Task: estimate the CCSD(T)//ωB97X-D3(BJ) result for the gas-phase ion-pair formation e⁻ + Hf(vinyl)4 → Hf(vinyl)3⁺ + C2H3⁻ + e⁻ (remark: not checked against measurements).
Answer: minimum energy thermochemically required for the reaction at 0 K 8.73 eV

Task: estimate the CCSD(T)//ωB97X-D3(BJ) result for the gas-phase dissociative electron attachment e⁻ + Ni(allyl)2 → Ni(allyl)⁻ + allyl (remark: not checked against measurements; some of this molecule's thresholds have a large triples correction).
Answer: minimum energy thermochemically required for the reaction at 0 K 3.18 eV

Task: estimate the CCSD(T)//ωB97X-D3(BJ) result for the gas-phase dissociative ionization e⁻ + In(iPr)2 → In(iPr)⁺ + iPr + 2 e⁻ (remark: not checked against measurements).
Answer: minimum energy thermochemically required for the reaction at 0 K 7.48 eV

Q: What does ωB97M-V//ωB97X-D3(BJ) give for the gas-phase ion-pair formation e⁻ + Hdmae → NMe2⁺ (rearranged) + CH2CH2OH⁻ + e⁻ (parent molecule: 2-dimethylaminoethanol) (remark: not checked against measurements)?
A: The minimum energy thermochemically required for the reaction at 0 K is 8.51 eV.